crystal & space group & case & functional & remark & result \\
\hline
CaGe4O9 & C2 & - & r2SCAN & doubtful & reciprocal of the direction-averaged inverse hole effective mass 4.924 m_e \\
Rb₂TlInO₄ & P2/m & neutral vacancy on the In sublattice, 32-atom simulation cell & r2SCAN & - & mean radial displacement of the defect's first coordination shell (positive outward) 0.315 Å; maximum host-atom displacement Δr_max 0.357 Å \\
TiNb₂Mo & F4̄3m & (110) facet, 9.1 Å thick film & HSE06 & doubtful: it includes the strain energy of another functional's geometry & surface formation energy 2.21 J/m^2 \\
YCu₄Al₂ & I4/mmm & - & mBEEF & - & electronic density of states near the Fermi level (within about 0.4 eV) 0.348 states/eV per atom \\
In₆GaAs₂Sb₅ & R3m & - & PBEsol & - & c33 87.43 GPa; c44 19.42 GPa; Voigt-Reuss-Hill Poisson ratio ν_VRH 0.299; empirically predicted hardness HV 3.207 GPa \\
Hf₆TiMoC₆N₂ & Imm2 & - & r2SCAN & - & electronic density of states near the Fermi level (within about 0.4 eV) 0.287 states/eV per atom; ΔH_mix relative to Hf₃MoC₃N (Amm2) and Hf₃TiC₃N (Amm2) 1.111 meV/atom \\
Pt₅Ni₃Ge₇Si & Pm & As-on-Ge substitution (site 7 of 7), site fraction 1/21 & BEEF-vdW & - & electronic density of states near the Fermi level (within about 0.4 eV) 0.330 states/eV per atom \\
ZrPd₂Si₂ & Cmc2₁ & (010) facet, 22.4 Å thick film & HSE12s & doubtful: it includes the strain energy of another functional's geometry & surface formation energy 1.96 J/m^2 \\
NiNb2S4Se2 & - & Te substituting for S (next to 3 Nb) in a sheet, 1 in 12 & r2SCAN & - & electronic density of states near the Fermi level (within about 0.4 eV) 0.189 states/eV per atom \\
MoIr3O8 & R-3 & F substituting for O (next to 3 Ir), 1 in 16 & LDA & - & ΔE_sub 0.70 eV \\
Ti₁₀Sn₇ & P3̄1m & Hf-on-Ti substitution (14-fold site), site fraction 1/20 & r2SCAN & - & unit-cell parameter a 8.214 Å; lattice constant c 5.601 Å; doped-site bond distance d_avg, averaged over the 14 nearest neighbours 3.082 Å; relative variation of the volume per atom 0.805 % \\
Ti₅Te₄ & I4/m & (110) facet, 21.4 Å thick film & HSE06 & - & electronic density of states near the Fermi level (within about 0.2 eV) 0.539 states/eV per atom \\
YTaGe & P4/nmm & (100) facet, 4.0 Å thick film & vdW-DF3-opt1 & - & E_vac − EF 3.45 eV \\
Hf₂TeS₃Cl₄ & Cm & - & LDA & doubtful: it includes the strain energy of another functional's geometry & enthalpy of formation -1.51 eV/atom \\
Nb2W & I4/mmm & (001) surface, 4.9 Å film & LDA & - & E_vac − EF 3.27 eV \\
ScCu₂Zn₁₀ & P1̄ & neutral vacancy on the Zn sublattice (14-fold site), 26-atom cell, chemical potentials of the pure elements & r2SCAN & - & formation enthalpy 1.06 eV \\
L12-ordered CoPt₃ & - & Fe-on-Co substitution, site fraction 1/8 & r2SCAN & - & electronic density of states near the Fermi level (within about 0.4 eV) 0.781 states/eV per atom; spin polarization near EF -17.72 %; total spin moment per cell 24.81 μ_B; largest single-site spin moment (m_max) 3.541 μ_B \\
Hf₆AlN & R3̄ & - & r²SCAN-L & - & electronic density of states near the Fermi level (within about 0.2 eV) 0.781 states/eV per atom \\
Zr8Cu & I4/mmm & - & PET-MAD-S 1.6 (machine-learned potential) & doubtful: it relaxed to a cell whose proportions differ from the given one's by over 8% & enthalpy of formation 0.05 eV/atom \\
AsP & P2₁/m & free-standing 2D crystal, 2-layer stack & r²SCAN+D4 & - & ionization energy 5.53 eV \\
TaWC & P3̄m1 & - & r²SCAN-L & - & electronic density of states near the Fermi level (within about 0.4 eV) 0.352 states/eV per atom \\
ordered In₀.₈₇₅Al₀.₁₂₅As₀.₃₇₅Sb₀.₆₂₅ & P3m1 & B-on-Al substitution, site fraction 1/4 & HSE06 & - & calculated energy of the lowest unoccupied state relative to the highest occupied state 0.000 eV \\
LiTbSe2 & R-3m & (11-20) surface, 4.0 Å film & r2SCAN & - & surface formation energy 0.54 J/m^2 \\
Co2Pd3Ni & Cm & Ga substituting for Ni, 1 in 6 & HSE06 & doubtful: the cells may be in different spin or electronic states, so their differences needn't come from the stated change & ΔE_sub -0.84 eV \\